Calculated properties

## Mn2Co3NiSi2 [R3m]
r2SCAN results
formation energy from the elements: -0.49 eV per atom